DFT results

vacant O site in amorphous In–Mg oxide (In:Mg = 5:1), Fermi energy at E_C, chemical potential set by ½O2
functional: DFT-r2SCAN
remark: a learned potential made the glass; not checked against measurements
root-mean-square deviation of the formation energy from its site average, charge +2: 0.70 eV

O-vacancy defect in a-In-Ga-Zn-O of metal composition In:Ga:Zn = 2:1:3 (atomic), Fermi energy at E_C, chemical potential set by ½O2
functional: HISS
remark: a learned potential made the glass; not checked against measurements
root-mean-square deviation of the formation energy from its site average, charge +2: 0.81 eV